DFT results

- Si3≡C• dangling bond near the SiO2/4H-SiC polar-face interfaces, model 3, 1.0 Å deep in 4H-SiC, interface 2, C-face (000-1) 4H-SiC/SiO2: hybrid DFT (HSE06) (remark: one site in one model; shallow levels aren't counted) stable charge state in the p-type limit (EF at the top of the 4H-SiC valence band) 0.00 e, defect charge state with the Fermi level at the conduction band edge of 4H-SiC -1 e